Computed values

- Hf2N4NbZr (Pmm2, No. 25), neutral nitrogen monovacancy (V(N)) (site 4 of 4), 32-atom cell, from the pure elements: MS1 (remark: doubtful: it includes the strain energy of another functional's geometry) ΔEf 3.37 eV
- K2WCl4Br2 (I4/m), neutral Cu interstitial, 36-atom cell, from the pure elements: PET-OMat-S (machine-learned potential) ΔEf 1.05 eV
- Al5GaP6 (P-4m2, No. 115), neutral phosphorus monovacancy (V(P)) (site 2 of 3), 48-atom cell, from the pure elements: AM05 (remark: doubtful: it includes the strain energy of another functional's geometry) ΔEf 4.09 eV
- AsGa6Sb5 (C2, No. 5), neutral fluorine interstitial (F(i)), 36-atom cell, from the pure elements: r2SCAN meta-GGA ΔEf -2.03 eV
- La8NP3Te4 (R-3m, No. 166), neutral phosphorus-on-tellurium antisite defect (P(Te)) (site 2 of 2), 32-atom cell, from the pure elements: HSE06 hybrid DFT (remark: doubtful: it includes the strain energy of another functional's geometry) ΔEf 0.52 eV
- Br2F4Rb2Se (I4/mmm, No. 139), neutral interstitial selenium (Se(i)), 36-atom cell, from the pure elements: r2SCAN+D3(BJ)-ATM ΔEf 1.12 eV
- C5HfTa2V2 (R3m, No. 160), neutral vanadium monovacancy (v(V)) (site 1 of 2), 40-atom cell, from the pure elements: r2SCAN+SOC ΔEf 4.78 eV
- YSc3Al2N6 (P2/m), neutral Sc vacancy (site 2 of 2), 24-atom cell, from the pure elements: HSE06 hybrid DFT (remark: doubtful: it includes the strain energy of another functional's geometry) ΔEf 9.74 eV
- AsFrH (C2/m, No. 12), neutral hydrogen monovacancy (V(H)), 36-atom cell, from the pure elements: r2SCAN meta-GGA ΔEf 0.48 eV
- Co2NbRu4Ta (P4/mmm, No. 123), neutral ruthenium monovacancy (V(Ru)), 32-atom cell, from the pure elements: HSE06 hybrid DFT (remark: doubtful: it includes the strain energy of another functional's geometry) ΔEf 2.82 eV
- Ba2Ga2SrZn2 (R-3m, No. 166), neutral barium-on-strontium antisite defect (Ba(Sr)), 28-atom cell, from the pure elements: r2SCAN meta-GGA ΔEf 0.23 eV
- rock-salt HK, neutral potassium monovacancy (V(K)), 32-atom cell, K-rich: SevenNet-0+D3(BJ) (machine-learned potential) ΔEf 1.90 eV
- ordered Ge0.6Si0.4 (C2/c, No. 15), neutral interstitial germanium (Ge(i)), 50-atom cell, Ge-rich: MACE-MPA-0 (machine-learned potential) ΔEf 2.86 eV
- Br4Cs2I2Tc (I4/mmm, No. 139), neutral cesium monovacancy (V(Cs)), 36-atom cell, from the pure elements: r2SCAN meta-GGA (remark: doubtful: a missing or small moment may come from starting with too little spin, or none) ΔEf 4.10 eV
- Ti3HfCN3 (Amm2), neutral N vacancy (next to 1 Hf and 5 Ti), 32-atom cell, from the pure elements: HSE06 hybrid DFT (remark: doubtful: it includes the strain energy of another functional's geometry) ΔEf 2.80 eV
- LaPt8Sr3 (Cm, No. 8), neutral carbon interstitial (C(i)), 36-atom cell, from the pure elements: HSE06 hybrid DFT (remark: doubtful: it includes the strain energy of another functional's geometry) ΔEf 1.85 eV
- Mo13Nb3 (Pm-3m, No. 221), neutral molybdenum monovacancy (V(Mo)) (site 4 of 4), 32-atom cell, Mo-rich: DFT-LDA (remark: doubtful: it includes the strain energy of another functional's geometry) ΔEf 3.75 eV
- ordered Mg0.375Cd0.625S (R3m, No. 160), neutral magnesium-on-cadmium antisite defect (Mg(Cd)) (site 2 of 5), 48-atom cell, from the pure elements: HSE06 hybrid DFT (remark: doubtful: it includes the strain energy of another functional's geometry) ΔEf -1.63 eV
- Sr2PdPt3Sb4 (P-4m2), neutral Pd-on-Sb antisite (site 3 of 3), 30-atom cell, from the pure elements: TM (remark: doubtful: it includes the strain energy of another functional's geometry) ΔEf 2.09 eV
- AuInPd2 (P4/mmm, No. 123), neutral hydrogen interstitial (H(i)), 32-atom cell, from the pure elements: PET-OMAD-S (machine-learned potential) ΔEf 0.07 eV
- Al2CuMo (Cmmm, No. 65), neutral aluminum monovacancy (V(Al)), 32-atom cell, from the pure elements: MACE-MPA-0 (machine-learned potential) ΔEf 2.26 eV
- HfN2Zn (I-42d, No. 122), neutral nitrogen monovacancy (V(N)), 32-atom cell, from the pure elements: PET-OMat-S (machine-learned potential) ΔEf 3.00 eV
- BiCuZn (F-43m, No. 216), neutral copper monovacancy (V(Cu)), 24-atom cell, from the pure elements: HSE06 hybrid DFT (remark: doubtful: it includes the strain energy of another functional's geometry) ΔEf 0.00 eV
- Cu3MgZn9 (P-1, No. 2), neutral copper monovacancy (V(Cu)) (next to 10 Zn), 26-atom cell, from the pure elements: DFT (PBEsol) ΔEf 0.58 eV